First-principles data

| Formula | Space group | Method | Result |
|---|---|---|---|
| monoclinic Cu$_2$Zn$_6$Al | No. 12 | r²SCAN | unscreened Drude plasma energy 7.91 eV; minimum unscreened ħω_p over polarizations 7.48 eV; lowest bulk plasmon energy 13.01 eV; localized surface plasmon resonance quality factor −ε$_1$/ε$_2$ at 633 nm 0.55; solar energy absorption of an opaque layer 25 %; luminous transmittance of a 10 nm thick film 16 % |
| orthorhombic YPt$_5$ | No. 65 | r²SCAN | unscreened Drude plasma energy 4.52 eV; minimum unscreened ħω_p over polarizations 3.90 eV; lowest bulk plasmon energy 12.84 eV; localized surface plasmon resonance quality factor −ε$_1$/ε$_2$ at 633 nm 0.10; solar energy absorption of an opaque layer 37 %; luminous transmittance of a 10 nm thick film 20 % |
| cubic ScNi$_4$Al | No. 216 | r²SCAN | unscreened Drude plasma energy 3.70 eV; lowest bulk plasmon energy 12.87 eV; localized surface plasmon resonance quality factor −ε$_1$/ε$_2$ at 633 nm 0.37; solar energy absorption of an opaque layer 37 %; luminous transmittance of a 10 nm thick film 30 %; average interband ε₂ between 800 and 2500 nm 52 |
| orthorhombic Ta$_5$Nb$_6$Rh | No. 65 | r²SCAN | unscreened Drude plasma energy 5.62 eV; minimum unscreened ħω_p over polarizations 4.71 eV; lowest bulk plasmon energy 13.90 eV; localized surface plasmon resonance quality factor −ε$_1$/ε$_2$ at 633 nm 0.36; solar energy absorption of an opaque layer 31 %; luminous transmittance of a 10 nm thick film 19 % |
| Ho2Ni2Pb | Cmmm | r²SCAN | unscreened Drude plasma energy 4.70 eV; minimum unscreened ħω_p over polarizations 2.68 eV; lowest bulk plasmon energy 13.85 eV; localized surface plasmon resonance quality factor −ε$_1$/ε$_2$ at 633 nm 0.10; solar energy absorption of an opaque layer 41 %; luminous transmittance of a 10 nm thick film 29 % |
| tetragonal LaNiRhGaSn | No. 129 | r²SCAN | unscreened Drude plasma energy 3.89 eV; minimum unscreened ħω_p over polarizations 3.43 eV; lowest bulk plasmon energy 13.18 eV; localized surface plasmon resonance quality factor −ε$_1$/ε$_2$ at 633 nm 0.06; solar energy absorption of an opaque layer 43 %; luminous transmittance of a 10 nm thick film 28 % |
| HfCrZn4 | F-43m | r²SCAN | unscreened Drude plasma energy 2.73 eV; lowest bulk plasmon energy 13.05 eV; solar energy absorption of an opaque layer 46 %; luminous transmittance of a 10 nm thick film 18 %; average interband ε₂ between 800 and 2500 nm 24 |
| Ti5VMn4 | P4/mmm | r²SCAN | unscreened Drude plasma energy 4.02 eV; minimum unscreened ħω_p over polarizations 2.50 eV; lowest bulk plasmon energy 17.31 eV; solar energy absorption of an opaque layer 44 %; luminous transmittance of a 10 nm thick film 29 %; width of the hyperbolic frequency range 0.00 eV |
| orthorhombic FeCo$_4$Zn | No. 65 | r²SCAN | unscreened Drude plasma energy 6.68 eV; minimum unscreened ħω_p over polarizations 6.56 eV; lowest bulk plasmon energy 15.39 eV; localized surface plasmon resonance quality factor −ε$_1$/ε$_2$ at 633 nm 0.31; solar energy absorption of an opaque layer 33 %; luminous transmittance of a 10 nm thick film 23 % |
| Mo3As7 | Im-3m | r²SCAN | unscreened Drude plasma energy 1.92 eV; lowest bulk plasmon energy 21.04 eV; solar energy absorption of an opaque layer 51 %; luminous transmittance of a 10 nm thick film 17 %; average interband ε₂ between 800 and 2500 nm 20 |
| hexagonal YCo$_4$Si | No. 187 | r²SCAN | unscreened Drude plasma energy 4.18 eV; minimum unscreened ħω_p over polarizations 3.65 eV; lowest bulk plasmon energy 16.58 eV; localized surface plasmon resonance quality factor −ε$_1$/ε$_2$ at 633 nm 0.43; solar energy absorption of an opaque layer 37 %; luminous transmittance of a 10 nm thick film 24 % |
| Sc2AuAl3 | R-3m | r²SCAN | unscreened Drude plasma energy 4.82 eV; minimum unscreened ħω_p over polarizations 4.65 eV; lowest bulk plasmon energy 15.09 eV; localized surface plasmon resonance quality factor −ε$_1$/ε$_2$ at 633 nm 0.25; solar energy absorption of an opaque layer 41 %; luminous transmittance of a 10 nm thick film 30 % |
| CaPtIn6 | P4/mmm | r²SCAN | unscreened Drude plasma energy 5.08 eV; minimum unscreened ħω_p over polarizations 4.84 eV; lowest bulk plasmon energy 11.73 eV; localized surface plasmon resonance quality factor −ε$_1$/ε$_2$ at 633 nm 0.06; solar energy absorption of an opaque layer 34 %; luminous transmittance of a 10 nm thick film 15 % |
| monoclinic Ba$_3$Pt$_2$As$_4$ | No. 12 | r²SCAN+rVV10 | unscreened Drude plasma energy 2.28 eV; minimum unscreened ħω_p over polarizations 1.25 eV; lowest bulk plasmon energy 12.14 eV; solar energy absorption of an opaque layer 59 %; luminous transmittance of a 10 nm thick film 32 %; width of the hyperbolic frequency range 0.05 eV |
| BaPt2Bi2 | P21/m | r²SCAN+rVV10 | unscreened Drude plasma energy 3.83 eV; minimum unscreened ħω_p over polarizations 2.54 eV; lowest bulk plasmon energy 11.29 eV; localized surface plasmon resonance quality factor −ε$_1$/ε$_2$ at 633 nm 0.09; solar energy absorption of an opaque layer 45 %; luminous transmittance of a 10 nm thick film 38 % |
| Ni5Pt | Cmmm | r²SCAN | unscreened Drude plasma energy 6.66 eV; minimum unscreened ħω_p over polarizations 6.57 eV; localized surface plasmon resonance quality factor −ε$_1$/ε$_2$ at 633 nm 0.67; solar energy absorption of an opaque layer 26 %; luminous transmittance of a 10 nm thick film 18 %; width of the hyperbolic frequency range 0.00 eV |
| Mg5InGa | C2/c | r²SCAN | unscreened Drude plasma energy 5.81 eV; minimum unscreened ħω_p over polarizations 5.33 eV; lowest bulk plasmon energy 11.77 eV; localized surface plasmon resonance quality factor −ε$_1$/ε$_2$ at 633 nm 1.2; solar energy absorption of an opaque layer 19 %; luminous transmittance of a 10 nm thick film 14 % |
| NiCu5 | Cm | r²SCAN | unscreened Drude plasma energy 6.58 eV; minimum unscreened ħω_p over polarizations 6.51 eV; localized surface plasmon resonance quality factor −ε$_1$/ε$_2$ at 633 nm 0.78; solar energy absorption of an opaque layer 28 %; luminous transmittance of a 10 nm thick film 28 %; width of the hyperbolic frequency range 0.00 eV |
| Rh2Pt4Sb | C2/m | r²SCAN | unscreened Drude plasma energy 3.43 eV; minimum unscreened ħω_p over polarizations 2.52 eV; lowest bulk plasmon energy 23.90 eV; localized surface plasmon resonance quality factor −ε$_1$/ε$_2$ at 633 nm 0.47; solar energy absorption of an opaque layer 29 %; luminous transmittance of a 10 nm thick film 17 % |
| tetragonal ScPd$_9$Te$_2$ | No. 123 | r²SCAN | unscreened Drude plasma energy 3.23 eV; minimum unscreened ħω_p over polarizations 2.10 eV; localized surface plasmon resonance quality factor −ε$_1$/ε$_2$ at 633 nm 0.02; solar energy absorption of an opaque layer 41 %; luminous transmittance of a 10 nm thick film 19 %; width of the hyperbolic frequency range 0.00 eV |
| monoclinic SrMgIn$_{11}$ | No. 12 | r²SCAN | unscreened Drude plasma energy 5.48 eV; minimum unscreened ħω_p over polarizations 5.38 eV; lowest bulk plasmon energy 10.89 eV; localized surface plasmon resonance quality factor −ε$_1$/ε$_2$ at 633 nm 1.4; solar energy absorption of an opaque layer 16 %; luminous transmittance of a 10 nm thick film 14 % |
| tetragonal TaNbMn | No. 107 | r²SCAN | unscreened Drude plasma energy 5.37 eV; minimum unscreened ħω_p over polarizations 4.16 eV; lowest bulk plasmon energy 10.62 eV; solar energy absorption of an opaque layer 38 %; luminous transmittance of a 10 nm thick film 10 %; width of the hyperbolic frequency range 0.00 eV |
| monoclinic La$_3$Ir$_2$Ga$_4$ | No. 12 | r²SCAN | unscreened Drude plasma energy 2.65 eV; minimum unscreened ħω_p over polarizations 2.25 eV; lowest bulk plasmon energy 13.16 eV; localized surface plasmon resonance quality factor −ε$_1$/ε$_2$ at 633 nm 0.03; solar energy absorption of an opaque layer 45 %; luminous transmittance of a 10 nm thick film 27 % |
| trigonal La$_2$Pd$_3$PtGa$_2$ | No. 156 | r²SCAN | unscreened Drude plasma energy 4.62 eV; minimum unscreened ħω_p over polarizations 3.24 eV; lowest bulk plasmon energy 12.19 eV; localized surface plasmon resonance quality factor −ε$_1$/ε$_2$ at 633 nm 0.31; solar energy absorption of an opaque layer 40 %; luminous transmittance of a 10 nm thick film 44 % |
| tetragonal BaRhPtIn$_2$ | No. 129 | r²SCAN | unscreened Drude plasma energy 3.78 eV; minimum unscreened ħω_p over polarizations 2.78 eV; lowest bulk plasmon energy 10.66 eV; localized surface plasmon resonance quality factor −ε$_1$/ε$_2$ at 633 nm 0.58; solar energy absorption of an opaque layer 39 %; luminous transmittance of a 10 nm thick film 34 % |
| monoclinic Sr$_3$Au$_4$Sn$_2$ | No. 12 | r²SCAN | unscreened Drude plasma energy 3.58 eV; minimum unscreened ħω_p over polarizations 2.43 eV; lowest bulk plasmon energy 11.18 eV; localized surface plasmon resonance quality factor −ε$_1$/ε$_2$ at 633 nm 0.15; solar energy absorption of an opaque layer 44 %; luminous transmittance of a 10 nm thick film 30 % |
| tetragonal MgPd$_9$Ga$_2$ | No. 123 | r²SCAN | unscreened Drude plasma energy 4.51 eV; minimum unscreened ħω_p over polarizations 4.17 eV; localized surface plasmon resonance quality factor −ε$_1$/ε$_2$ at 633 nm 0.09; solar energy absorption of an opaque layer 35 %; luminous transmittance of a 10 nm thick film 17 %; width of the hyperbolic frequency range 0.00 eV |
| BaPdGa3 | Cmcm | r²SCAN | unscreened Drude plasma energy 3.99 eV; minimum unscreened ħω_p over polarizations 3.44 eV; lowest bulk plasmon energy 11.64 eV; localized surface plasmon resonance quality factor −ε$_1$/ε$_2$ at 633 nm 0.56; solar energy absorption of an opaque layer 38 %; luminous transmittance of a 10 nm thick film 33 % |
| orthorhombic La$_2$Cu$_3$Ga$_5$ | No. 72 | r²SCAN | unscreened Drude plasma energy 4.38 eV; minimum unscreened ħω_p over polarizations 4.20 eV; lowest bulk plasmon energy 13.48 eV; localized surface plasmon resonance quality factor −ε$_1$/ε$_2$ at 633 nm 0.04; solar energy absorption of an opaque layer 40 %; luminous transmittance of a 10 nm thick film 26 % |
| monoclinic Zr$_2$Pt$_4$Zn$_3$ | No. 12 | r²SCAN | unscreened Drude plasma energy 3.76 eV; minimum unscreened ħω_p over polarizations 2.61 eV; lowest bulk plasmon energy 14.23 eV; localized surface plasmon resonance quality factor −ε$_1$/ε$_2$ at 633 nm 0.01; solar energy absorption of an opaque layer 44 %; luminous transmittance of a 10 nm thick film 23 % |
| monoclinic BaMg$_3$Pt$_2$ | No. 12 | r²SCAN | unscreened Drude plasma energy 3.09 eV; minimum unscreened ħω_p over polarizations 2.36 eV; lowest bulk plasmon energy 8.24 eV; localized surface plasmon resonance quality factor −ε$_1$/ε$_2$ at 633 nm 0.69; solar energy absorption of an opaque layer 36 %; luminous transmittance of a 10 nm thick film 35 % |
| orthorhombic Ca$_2$Pt$_6$AsP | No. 59 | r²SCAN | unscreened Drude plasma energy 3.77 eV; minimum unscreened ħω_p over polarizations 3.19 eV; localized surface plasmon resonance quality factor −ε$_1$/ε$_2$ at 633 nm 0.14; solar energy absorption of an opaque layer 41 %; luminous transmittance of a 10 nm thick film 28 %; width of the hyperbolic frequency range 0.00 eV |